Task: estimate the SevenNet-l3i5+D3(BJ) (machine-learned potential) result for the V_Zn⁰ defect (site 4 of 7) in triclinic MgZn₇S₄Se₄ (space group P1) (32-atom host supercell, chemical potentials taken from the elemental phases).
Answer: formation energy 3.1 eV

Q: What does HISS give for Eu substituting for Y in Sr3YRhO6 (space group R-3c) (1 in 4) (remark: doubtful)?
A: The calculated widest gap near the Fermi level is 4.041 eV.

Task: estimate the r2SCAN meta-GGA result for triclinic InAl₃B₂P₆ (space group P1).
Answer: lattice constant a 3.656 Å, lattice constant b 6.183 Å and lattice constant c 9.783 Å

Q: What does r2SCAN meta-GGA give for a neutral Au vacancy (site 3 of 3) in Ba2Au4Ga3Sn (space group P-4m2) (30-atom cell, from the pure elements)?
A: The formation energy is 1.7 eV.

Q: What does DFT (PBEsol) give for a thin (100)-oriented layer of CaPdAgSi₂ (roughly 10 angstroms thick)?
A: The density of states within about 0.2 eV of the Fermi level is 0.522 states/eV per atom.

Q: What does rMS-RPBEl give for Au2HgGeS4 (space group Pmn21) (remark: doubtful: it includes the strain energy of another functional's geometry)?
A: The formation energy is 0.0 eV per atom.

Task: estimate the DFT-LDA result for tetragonal tantalum diarsenide (TaAs₂) (space group I4/mmm) (remark: doubtful: it includes the strain energy of another functional's geometry).
Answer: formation energy -0.3 eV per atom

Q: What does r2SCAN+rVV10 give for the (11-20) surface plane of rhombohedral Ga₂NAs (space group R3m) (5.4 Å slab)?
A: The ionization potential is 5.2 eV.

Task: estimate the HSE06 hybrid DFT result for the (110) surface plane of tetragonal ordered W₀.₅Mo₀.₅Ge₂ (space group P4/mmm) (7.0 Å slab).
Answer: work function 4.4 eV

Q: What does r2SCAN meta-GGA give for orthorhombic Nb₇ReRh₈ (space group Fmmm) (near configuration) (remark: doubtful)?
A: The interaction energy of the pair (negative for attraction) is 0.504 eV.

Q: What does HSEsol give for an isolated sheet of monoclinic HfTaS₃Se (space group Pm) (2 layers thick)?
A: The calculated band gap is 0.0 eV.

Task: estimate the r2SCAN meta-GGA result for TiV5 (space group Cmmm).
Answer: lattice constant a 4.352 Å, lattice constant b 12.65 Å, lattice constant c 3.024 Å, density 6.035 g/cm³, mean distance to the nearest neighbour 2.534 Å and shortest distance between two atoms 2.494 Å